aqueous cleavage of the Si-O bond of Si-OH at a bridgehead of the cage Si(OSiH2O)3SiH (a cluster model of SiO2) by H3PO4, 3 further explicit waters, etchant at 1 mol/L, associative path by ωB97M-V/C-PCM//B3LYP-D4 (remark: this method missed its lab check) => Gibbs free energy of activation ΔG‡ at 25 °C for the greatest climb from the reactants or any previously reached minimum 64.7 kJ mol⁻¹, log10 of the pseudo-first-order Eyring rate constant per bond in s⁻¹ at 25 °C and 1 mol/L etchant 1.5
hydroxylated (001) surface of anatase TiO2 with 4.7 terminal OH groups per nm², C atom (bonded to H, O and C) of intact adsorbed MeCHO, coverage 0.78 per nm² by r2SCAN ΔSCF on r2SCAN+rVV10 geometries (remark: not checked against measurements; the real surface's full reconstruction is left out; at best metastable, as a reacted form is lower; less sure, as electrons probably drifted into a level that the hole pulls down) => core-level C 1s binding-energy shift (relative to C bonded to H, O and C in gaseous MeCHO) -0.69 eV, final-state (screening) part of the C 1s shift (relative to C bonded to H, O and C in gaseous MeCHO) -2.08 eV
aminated m-HfO2(001) with 3.8 bridging NH2/nm² and 3.8 bridging OH/nm², surface Hf atom (bonded to 5 O and N, and to O of the adsorbate; 1.2 Å below the adsorbate-free surface's top heavy atom) beside intact adsorbed EtOH, coverage 0.95 per nm² by r2SCAN ΔSCF on r2SCAN+rVV10 geometries (remark: its lab check passed, but had no case like this; the surface is metastable, as it has a lower form; its calibration, in a metal, may not carry over; less sure for a transition metal in a compound) => EB(Hf 4f7/2) (adsorbate-free surface E_vac = 0, calibrated to one experimental line) 20.65 eV
tetragonal PbTiO3 (P4mm), Rh on Pb's site by DD-RSH-CAM => distance between Rh and its nearest neighbor O in the +2 charge state 1.87 angstrom, displacement of Rh from the lattice site in charge state +2 1.20 angstrom, distance between Rh and its nearest neighbor O in the +1 charge state 1.94 angstrom, displacement of Rh from the lattice site in charge state +1 1.03 angstrom, distance between Rh and its nearest neighbor O in the 0 charge state 2.01 angstrom, displacement of Rh from the lattice site in charge state 0 1.60 angstrom
atomic F adsorbed on Si-terminated Mo3Si(110) precovered with 14.8 F per nm², 1.35 nm² cell by RPBE//rev-vdW-DF2 (remark: the same calculation in rev-vdW-DF2 missed its lab check on clean surfaces; the surface itself rearranges; the layer has a lower arrangement that the search missed; may include a further rebuilding of the surface) => Ead (negative = bound) -3.95 eV
zinc-blende GeSi (F-43m), interstitial Fe, ordered model, neutral, 2 unpaired electrons by r2SCAN + T-matrix (remark: not checked against measurements; leaves out scattering by the defect's spin or reorientation; the real, disordered material conducts heat much less well) => first (lowest) phonon-scattering resonance frequency, from phase shifts, whether sharp or broad 4.7 THz
α-cristobalite SiO2(101) with 4.9 Q3 silanols (single Si-OH) per nm², reaction O-WCl4* + NH3 → O-WCl3(NH2)* + HCl (co-reactant's ligand exchange; following O-H* + WCl5 → O-WCl4* + HCl; the grafted W is bonded to one O and one OH of the surface), 1.63 nm² cell by HSE06-D3(BJ)//r2SCAN+rVV10 (remark: r2SCAN+rVV10 missed its lab check on barriers; a lower path may exist; the saddle may be that of another motion) => activation energy from the adsorbed state 1.55 eV, energy of the transition state above the separated reactants -0.19 eV, barrier for the back reaction of the adsorbed products 0.31 eV, ΔE‡_overall, largest rise from any state to a subsequent one, desorption step included 1.77 eV
amorphous In-Ga-Zn oxide (In:Ga:Zn = 3:1:1), O atom (bonded to 2 In and 1 Zn at 1.89 to 2.13 Å), defect-free, quenched sample 6 by HSE06 on r2SCAN geometries (remark: such values missed their lab check; a learned potential made the glass) => ¹⁷O NMR quadrupolar coupling parameter C_Q 5.09 MHz